Relaxed structures from a DFT study of N on O's site near the interface of amorphous Al2O3 on amorphous InGaZnO4

They can include metastable forms and reference structures, such as a clean host or a free molecule. Learned potentials proposed many of the starting structures, and made any amorphous part.

A periodic cell (Al104Ga40In40NO315Zn40, charge -1), relaxed in HSE06:
540
Lattice="11 11 0 -11 11 0 0 0 25.6374" pbc="T T T"
O -3.437 9.456 0.217
O 7.567 9.457 0.163
O 0.256 9.891 0.188
O 0.268 20.884 0.168
Ga -2.678 3.746 0.293
Ga -2.701 14.724 0.302
In 2.567 3.929 0.515
In 2.569 14.923 0.467
O -5.311 7.177 0.645
O 5.697 7.186 0.618
Zn 6.916 11.222 0.626
Zn -4.077 11.228 0.665
Zn -7.459 11.585 0.697
Zn 3.547 11.554 0.665
In 3.568 7.502 1.034
In -1.599 9.048 1.015
Ga -5.311 16.303 1.033
In -1.603 20.048 0.973
O -2.017 5.32 1.072
In -7.439 7.474 1.054
O 1.381 7.7 1.09
O 5.796 14.218 1.149
O -2.022 16.291 1.08
Ga 5.67 16.277 1.054
In -0.051 17.113 1.14
O 1.39 18.698 1.093
In -0.035 6.106 1.179
O -5.152 14.2 1.177
O 3.841 5.377 1.273
O 3.818 16.374 1.253
O -1.9 2.664 1.584
Zn 0.004 2.85 1.62
O 3.338 9.809 1.553
O -7.681 9.874 1.644
O 3.018 13.202 1.641
O -1.932 13.643 1.611
Zn -0.021 13.866 1.593
O 0.399 0.914 1.672
O 0.377 11.935 1.675
O -7.963 13.195 1.728
Zn -9.556 9.635 1.768
Zn 1.464 9.642 1.773
O 0.964 4.422 2.182
O 0.921 15.445 2.167
O 5.801 11.298 2.274
O 8.797 10.514 2.395
O -5.155 11.311 2.358
O -1.352 7.525 2.49
O -2.213 10.53 2.469
O -1.32 18.526 2.457
Ga -5.16 13.134 2.61
Ga 5.813 13.112 2.552
O -4.653 5.528 2.844
O -4.613 16.549 2.803
Zn -2.569 5.784 2.934
O 4.28 7.681 3.019
Ga 10.353 11.241 3.005
Ga -0.633 11.251 3.023
Zn -2.527 16.779 2.954
O -6.75 7.676 3.056
O 0.417 9.704 3.445
In 4.236 9.853 3.449
Ga 2.815 13.015 3.443
Zn -2.098 2.828 3.518
In -6.745 9.829 3.482
Ga -8.156 13.087 3.536
Zn -2.106 13.833 3.525
O 0.446 20.72 3.463
O 1.063 6.676 3.617
O 1.072 17.706 3.666
O 7.183 13.047 3.767
Ga -0.222 7.947 3.888
O -3.812 13.075 3.891
O 4.584 13.638 3.866
O -6.378 13.72 3.902
Zn -6.045 15.727 3.916
Ga 1.346 15.864 3.945
Ga -0.246 18.967 3.892
Ga 1.357 4.833 3.993
In 7.356 10.915 4.033
Zn 4.988 15.635 3.994
In 6.085 7.333 4.141
In -3.679 10.9 4.086
O 2.875 11.329 4.106
O -1.661 4.554 4.194
Zn 2.886 7.073 4.21
In -5.005 7.26 4.249
O -1.569 15.523 4.218
O -4.963 9.311 4.337
O 6.039 9.369 4.272
Zn 2.864 18.113 4.278
O -0.917 1.386 4.372
O 1.554 2.971 4.442
O -7.95 11.428 4.392
O -0.839 12.405 4.422
O 1.631 14.009 4.41
O 3.21 5.168 4.587
O 3.205 16.176 4.551
O -3.042 17.835 4.889
O -3.129 6.799 4.958
Zn 1.596 10.15 5.023
O 2.931 8.78 5.083
O -8.044 8.861 5.125
Zn -9.468 10.177 5.088
O -4.692 15.31 5.413
O 8.637 10.062 5.457
Ga 5.625 13.374 5.516
Ga -5.243 13.553 5.536
O 6.159 15.148 5.536
O -2.432 10.146 5.595
O -0.405 8.169 5.669
Zn 0.05 14.088 5.697
O -0.403 19.12 5.674
O -4.832 11.774 5.831
O 6.451 11.812 5.847
Zn 0.114 3.118 5.901
In -2.694 4.848 5.943
O 0.882 5.033 5.863
O 0.868 15.973 5.878
O 5.167 6.948 5.981
In -2.613 15.922 5.959
O -5.971 6.816 6.098
Zn -7.16 11.77 6.201
In 9.681 11.6 6.335
In -2.377 8.152 6.435
In -1.209 11.605 6.383
In 2.746 15.048 6.376
In -2.385 19.198 6.455
In 2.745 4.162 6.607
O 4.041 13.327 6.571
O -1.647 2.736 6.656
Zn 0.286 6.633 6.726
O -10.389 10.733 6.664
O 0.813 10.777 6.715
N -6.792 13.618 6.743
O -1.617 13.749 6.699
Zn 0.299 17.615 6.706
In -7.167 8.233 6.945
In 3.846 8.232 6.888
Zn -5.344 16.369 7.038
Zn 2.666 11.962 7.114
O 4.064 10.375 7.206
O 1.339 13.598 7.228
O -1.58 6.312 7.323
O -6.646 10.281 7.283
O -1.589 17.302 7.304
Zn -5.354 5.398 7.372
O 1.289 2.894 7.45
O 1.701 7.77 7.635
In -4.397 10.734 7.594
In 6.428 10.808 7.596
O 1.715 18.766 7.597
O -3.586 4.522 7.797
O -3.847 8.728 7.772
O 7.093 8.793 7.78
O -3.671 15.554 7.811
O 3.913 5.377 7.931
Ga 0.811 20.416 7.926
Ga 0.842 9.389 7.965
O 3.982 15.511 7.98
O -2.409 11.489 8.102
O 8.49 11.487 8.089
In 8.107 13.611 8.44
In -2.888 13.623 8.467
O 6.103 12.961 8.573
Ga -6.5 13.37 8.585
Ga 4.42 13.75 8.551
O -4.761 12.725 8.664
O -0.833 20.13 8.724
O -0.795 9.132 8.777
Zn -2.438 5.589 8.979
O -6.789 8.31 9.034
O 4.238 8.317 8.957
In 0.351 14.081 8.998
Zn -2.423 16.577 8.977
Ga 3.924 10.241 9.075
O 3.334 12.216 9.081
In 0.328 3.193 9.197
Ga -7.01 10.187 9.167
O -5.067 6.137 9.292
O -8.989 9.796 9.318
O 2.038 9.813 9.374
O -7.408 11.988 9.425
O -1.525 14.812 9.536
O -1.594 3.835 9.613
Zn 2.293 7.707 9.636
In -4.635 8.134 9.638
In 6.336 8.18 9.642
O 5.715 10.477 9.609
O 0.08 12.134 9.63
Zn 2.262 18.686 9.61
O 0.029 1.205 9.724
Ga 4.383 5.379 9.728
O -5.108 10.252 9.728
In 9.441 10.947 9.927
O 6.04 6.117 9.96
In -1.513 10.925 9.967
O 1.859 4.125 10.133
Zn -9.225 11.543 10.143
O -6.529 14.519 10.077
O 1.797 14.98 10.076
Ga -0.953 7.944 10.248
Zn 1.785 11.523 10.238
O -2.572 18.085 10.178
Ga -0.961 18.963 10.209
O -2.615 7.082 10.259
O 4.571 14.47 10.377
Ga 4.733 16.332 10.402
O 0.55 17.982 10.432
O 0.577 7.007 10.496
Zn 6.173 12.245 10.48
O 8.122 12.499 10.548
Zn -4.708 12.032 10.569
O -2.806 12.462 10.588
O 3.321 6.503 10.817
O 3.249 17.473 10.789
Ga 3.029 3.098 11.233
Ga 2.959 14.063 11.252
O -1.217 20.438 11.348
O -1.231 9.411 11.394
In 1.295 16.414 11.639
In -1.836 2.838 11.743
In 1.387 5.466 11.741
O 5.9 8.67 11.672
O -8.8 12.55 11.733
Zn -3.669 17.131 11.704
O 2.241 12.478 11.794
In -1.832 13.815 11.792
O -7.625 9.394 11.895
O 3.376 9.406 11.911
Zn -3.425 6.293 12.004
Ga -6.756 7.557 12.018
Ga 4.305 7.606 12.018
O -5.112 8.525 12.019
O -0.069 3.815 12.13
O -5.52 5.966 12.054
O -5.668 12.227 12.211
O 5.328 12.223 12.198
O -0.069 14.757 12.15
O -2.875 4.528 12.422
Zn 5.058 10.338 12.419
O -2.901 15.51 12.372
Zn -6.038 10.361 12.499
O 3.046 4.331 12.553
O 2.899 15.305 12.561
O -0.824 1.221 12.854
O 5.702 6.526 12.861
O -0.814 12.154 12.871
Ga 1.006 1.346 13.103
Ga 1.008 12.31 13.145
Ga -1.275 19.905 13.124
Ga -1.201 8.947 13.186
O -2.689 18.718 13.203
O -2.7 7.768 13.255
Ga -8.745 9.129 13.358
Ga 2.295 9.113 13.384
Zn 4.483 5.064 13.503
O 3.226 7.378 13.534
O 0.538 8.27 13.495
Zn 4.403 15.952 13.478
O 3.27 18.357 13.538
O 0.54 19.282 13.452
O 0.674 5.594 13.746
Ga 6.582 8.12 13.671
Ga 5.964 13.044 13.674
Ga -5.02 13.054 13.694
O 0.657 16.599 13.684
Ga -4.314 8.458 13.797
O -3.162 13.211 13.803
O 7.814 13.204 13.796
Al -0.012 4.008 13.893
O -9.452 10.802 13.938
Al 0.011 15.01 13.906
O 1.538 10.765 13.965
O -5.088 14.845 13.988
O 5.887 14.834 14.038
Al -3.238 4.074 14.086
O 6.186 9.955 14.058
O -4.751 10.215 14.11
Al -3.238 15.118 14.065
O 1.044 2.684 14.342
O 1.039 13.663 14.358
O 9.522 9.942 14.609
Al 0.659 6.99 14.736
O -1.51 9.932 14.682
Al 0.674 17.985 14.674
O -1.518 3.901 14.844
In 9.31 12.045 14.804
In -1.687 12.053 14.835
O -1.507 14.916 14.84
O -3.538 5.592 15.057
O -7.909 9.241 15.124
O -3.532 16.57 15.121
O -5.263 7.632 15.244
O 3.125 9.241 15.159
Al -7.344 7.523 15.348
O 5.325 12.393 15.324
O 4.121 5.707 15.423
Al 3.661 7.518 15.379
O 5.73 7.585 15.388
O -5.676 12.479 15.373
O 4.153 16.712 15.383
Al 6.174 10.83 15.593
O -0.774 18.23 15.618
O -0.796 7.231 15.68
Al 1.964 10.443 15.7
Al -9.062 10.454 15.685
Al -4.819 10.961 15.706
O 1.985 6.788 15.825
O 1.997 17.77 15.777
O 3.067 3.414 15.896
Al -5.157 5.686 15.872
O 3.099 14.408 15.869
Al -5.174 16.736 15.907
Al 1.394 2.555 16.116
Al -2.369 6.488 16.091
Al 1.409 13.553 16.125
Al 2.507 16.059 16.142
Al -2.327 17.486 16.079
Al -1.159 19.965 16.054
Al 2.492 5.068 16.158
Al -1.166 8.97 16.165
O 7.795 11.279 16.184
O -3.183 11.335 16.251
O -8.773 12.022 16.322
O 2.247 12.021 16.319
O -0.468 1.89 16.39
O 0.7 4.276 16.428
O -2.824 8.239 16.394
O 8.228 8.227 16.429
O 0.491 9.659 16.4
O -0.464 12.9 16.417
Al 4.624 13.72 16.393
Al -6.4 13.775 16.437
O 0.727 15.278 16.406
O 0.465 20.668 16.402
Al -1.15 3.577 16.677
Al -1.149 14.596 16.684
O -5.473 9.776 16.819
O 5.554 9.762 16.839
O -5.254 15.108 16.803
O 5.766 15.073 16.779
Al -4.507 8.226 16.946
Al 6.539 8.219 16.971
O -2.098 5.118 17.213
O -2.915 13.833 17.232
O 8.082 13.765 17.211
O -2.042 16.153 17.236
O -7.025 7.693 17.307
O 3.949 7.688 17.346
O -4.366 6.399 17.382
O -4.322 17.366 17.446
Al -3.707 4.259 17.638
Al -3.707 15.353 17.63
O -8.282 10.18 17.703
O 2.732 10.184 17.717
Al 7.899 12.109 17.744
Al -3.097 12.188 17.794
O 2.59 5.229 17.924
Al -6.815 9.337 17.863
Al 4.201 9.33 17.862
O -6.705 12.918 17.937
O 4.325 12.905 17.916
O 2.613 16.231 17.904
O 1.518 2.537 18.128
Al 0.996 9.583 18.106
O 1.545 13.538 18.118
Al 0.976 20.579 18.113
Al -8.374 12.058 18.163
Al 2.656 12.061 18.155
Al 2.735 6.898 18.37
Al 2.758 17.899 18.353
O -0.732 3.474 18.533
Al 1.112 4.324 18.493
O -0.848 9.082 18.506
O -0.696 14.487 18.531
Al 1.132 15.329 18.496
O 1.361 7.955 18.603
O 1.39 18.95 18.586
O -0.8 20.076 18.599
Al -0.113 1.79 18.733
O -4.275 8.498 18.727
O 6.51 11.527 18.671
O -4.506 11.554 18.664
O 9.333 11.785 18.729
Al -0.099 12.797 18.718
O 0.08 5.748 18.844
O 6.753 8.492 18.752
O -1.669 11.821 18.757
O -10.142 11.19 18.88
O 0.841 11.182 18.87
O 0.11 16.753 18.865
Al -3.81 6.779 19.145
Al -1.555 5.033 19.215
Al -1.534 16.037 19.224
Al -3.782 17.781 19.187
O -3.549 4.721 19.335
O -2.077 6.823 19.337
Al -0.326 7.423 19.264
Al -0.303 18.426 19.289
O -3.528 15.719 19.359
O -2.052 17.82 19.388
Al -5.889 12.508 19.481
Al 5.135 12.497 19.469
O -6.449 9.359 19.641
O 4.561 9.354 19.645
Al -1.516 10.298 19.637
Al 9.489 10.294 19.666
Al -4.618 9.975 19.794
Al 6.391 9.968 19.806
O -7.658 11.88 19.902
O 3.359 11.883 19.884
O 3.465 6.762 19.976
O 3.476 17.766 19.965
O 1.827 4.272 20.311
O 1.848 15.267 20.303
O -5.044 6.385 20.362
O 5.953 6.383 20.377
O 0.427 1.892 20.512
O -3.002 10.173 20.501
O 8.002 10.179 20.522
O 0.44 12.89 20.497
O -5.034 13.8 20.466
O 5.986 13.797 20.451
Al -6.143 7.769 20.747
Al 4.853 7.767 20.748
Al 0.961 11.175 20.742
O 2.067 9.75 20.848
Al -10.029 11.18 20.755
Al -4.849 15.616 20.785
Al 6.15 15.617 20.786
O -1.232 4.7 20.941
O -8.932 9.747 20.861
Al 3.755 10.464 20.945
O -5.427 11.351 20.89
O 5.579 11.352 20.892
O -1.213 15.682 20.948
Al 2.934 5.463 21.032
O 0.101 7.455 20.987
Al -7.245 10.462 20.958
Al 2.946 16.465 21.023
O 0.123 18.449 21.009
O -0.565 10.334 21.079
O -0.563 21.361 21.107
Al 1.312 14.027 21.438
Al 1.3 3.031 21.451
O -4.794 8.787 21.458
O 6.209 8.783 21.468
O 4.356 4.563 21.639
O 4.369 15.561 21.618
Al 0.063 5.767 21.797
Al 1.663 8.154 21.755
Al -4.417 12.663 21.817
Al 6.601 12.662 21.808
Al 0.082 16.754 21.803
Al 1.676 19.151 21.764
O -7.371 8.264 22.01
O 3.618 8.261 22.003
O 1.83 6.282 22.146
Al -3.407 9.623 22.128
Al 7.598 9.62 22.141
O -2.752 13.337 22.236
O 8.26 13.344 22.242
O 1.853 17.274 22.151
O -3.817 4.847 22.302
O -3.818 15.84 22.301
Al -2.129 4.199 22.388
Al -2.134 15.19 22.379
O 2.684 13.439 22.47
O -8.324 13.453 22.491
O 0.451 3.993 22.633
O -9.993 11.42 22.571
O 0.989 11.417 22.553
O 0.475 14.986 22.63
O 3.86 10.936 22.745
O -7.128 10.941 22.763
Al -0.404 10.206 22.868
Al -6.873 14.36 22.919
Al 4.134 14.351 22.89
Al -0.392 21.212 22.883
O -1.953 9.062 22.987
O 9.058 9.059 22.994
O -4.006 11.106 23.012
O 6.999 11.106 23.012
O -1.22 5.926 23.073
O -5.405 13.388 23.134
O 5.606 13.394 23.111
O -1.205 16.911 23.077
O 0.747 8.816 23.255
Al 2.459 11.847 23.293
Al -8.527 11.857 23.31
O 0.763 19.816 23.259
O -5.963 6.448 23.602
O 5.034 6.448 23.602
Al -6.844 7.915 23.628
Al 4.142 7.91 23.619
Al -4.422 5.748 23.708
Al -1.724 7.444 23.749
Al -5.648 10.834 23.738
Al 5.346 10.834 23.711
Al -4.426 16.744 23.699
Al -1.716 18.434 23.734
Al -2.314 12.709 23.848
Al 8.69 12.716 23.856
O -1.68 3.533 24.19
O -3.419 7.15 24.19
O -5.633 9.127 24.243
O 5.352 9.128 24.224
O -1.026 11.516 24.162
O 9.982 11.523 24.172
O -1.692 14.528 24.181
O -3.414 18.14 24.171
Al 0.106 3.926 24.321
Al 0.091 14.927 24.307
O 2.822 8.034 24.743
O -6.96 14.442 24.694
O 4.046 14.463 24.655
O 2.844 19.055 24.764
Al 1.028 8.36 24.986
O -8.836 11.54 24.972
O 2.143 11.54 24.954
Al -5.291 13.633 25.024
Al 5.708 13.64 25.001
Al 1.046 19.364 24.983
O -4.306 4.6 25.095
O -4.321 15.592 25.09
O 0.995 5.122 25.229
O -0.741 7.637 25.211
Al -4.45 8.202 25.187
Al 6.547 8.205 25.151
O -5.803 11.8 25.236
O 5.185 11.811 25.195
O -3.499 12.952 25.168
O 7.495 12.958 25.165
O 0.992 16.12 25.21
O -0.73 18.626 25.199
O 0.591 2.56 25.314
O 0.56 13.56 25.307
Al 0.438 0.73 25.456
Al 0.426 11.727 25.454
